First-principles data

nitrogen dangling bond with three Ga neighbours plus an added F atom, near the interface of Si3N4 grown on the polar faces of GaN, distance from interface 2 1.0 Å, within GaN, (000-1) N-face in contact with Si3N4 / DFT-r2SCAN (remark: one site in one model; a lower structure may be missing; the passivant doesn't stay bonded at the defect; the defect moves or rebonds away from this site; its depth differs with its charge; the same calculation in HSE06 missed its lab check) / defect transition level (-1/-2) above EV of GaN 1.41 eV